Computed values

binary-encounter-Bethe (BEB) theory on G0W0 levels//ωB97X-D3(BJ) predicts that gaseous SiF2Cl2 (name: dichlorodifluorosilane) (remark: not checked against measurements) has a total EI cross section (200 eV) of 8.61 Å², a total EI cross section (500 eV) of 5.25 Å² and a total EI cross section (1000 eV) of 3.23 Å².